Calculated properties

Within PBEsol, 2 µm of Ga2AsP, doped to 1e15 cm⁻³ is found to have an energy above the binaries of 8.4 meV per atom.

the AlIn₃Sb₄ system at a strain level of −1.4 percent was studied in PBEsol, where its energy above the binaries equals 4.7 meV per atom.

the GaIn₃As₃Sb system at a strain level of −0.5 percent was studied in PBEsol, where its energy above the binaries equals 36.0 meV per atom.

a doped AlGaAs₂ layer (d = 1.22 µm, N = 1·10¹⁵ cm⁻³) was studied in PBEsol, where its energy above the binaries equals 4.4 meV per atom.

2e15 cm-3 doped 3C-GaN of thickness 30 µm was studied in PBEsol, where its energy above the binaries equals 6.5 meV per atom.

a doped AlAs layer (d = 1.04 µm, N = 5·10¹⁵ cm⁻³) was studied in PBEsol, where its energy above the binaries equals 0.0 meV per atom.

the In₂AsP system at a strain level of +0.6 percent was studied in PBEsol, where its energy above the binaries equals 5.9 meV per atom.

Within PBEsol, a doped Al₃GaAs₃P layer (d = 1.4 µm, N = 1·10¹⁵ cm⁻³) is found to have an energy above the binaries of 11.5 meV per atom.

an InP film of thickness 1 µm and doping density 3 × 10^16 cm^-3 was studied in PBEsol, where its energy above the binaries equals 0.0 meV per atom.

Within PBEsol, 1.5 µm of GeSi, doped to 1e15 cm⁻³ is found to have an energy above the binaries of 14.4 meV per atom.

Within PBEsol, a 20-micrometre-thick layer of 4H AlN containing 2 × 10¹⁵ dopant atoms per cubic centimetre is found to have an energy above the binaries of 12.0 meV per atom.

a doped Al₃GaAs₄ layer (d = 0.8 µm, N = 1·10¹⁵ cm⁻³) was studied in PBEsol, where its energy above the binaries equals 3.2 meV per atom.

Within PBEsol, 2e15 cm-3 doped 3C-BP of thickness 12 µm is found to have an energy above the binaries of 0.0 meV per atom.

Within PBEsol, 0.92 µm of Ga4As3P, doped to 1e15 cm⁻³ is found to have an energy above the binaries of 6.2 meV per atom.

the In₄As₃P system at a strain level of +0.5 percent was studied in PBEsol, where its energy above the binaries equals 4.3 meV per atom.

30 µm of 3C-Al3GaN4, doped to 2e15 cm⁻³ was studied in PBEsol, where its energy above the binaries equals 19.3 meV per atom.